[WC] Y2LuScS6 in C2/m (remark: doubtful: it includes the strain energy of another functional's geometry): energy of mixing from YLuS3 and YScS3 in the Cmcm structure = 0.872 meV/atom